Calculated properties

At the r2SCAN+rVV10 level, a shorted capacitor of polar (Pca21) Hf0.5Zr0.5O2 (001) between TaC(001) electrodes (8 cation planes thick, ordered alloy, rock-salt TaC strained to fit the film, abrupt single-domain model, polarization counted from cubic fluorite, at the interface that the polarization points toward) (remark: not checked against measurements; the electrode is strained by up to 5.3%) shows an area-normalised count of contacts from film oxygen to electrode tantalum of 7.6 per nm², a shortest O(film)–Ta(electrode) distance of 2.09 Å, an interatomic distance averaged over O(film)···Ta(electrode) contacts of 2.10 Å, an area-normalised count of contacts from film hafnium to electrode carbon of 3.8 per nm², a shortest Hf(film)–C(electrode) distance of 2.43 Å and an interatomic distance averaged over Hf(film)···C(electrode) contacts of 2.45 Å.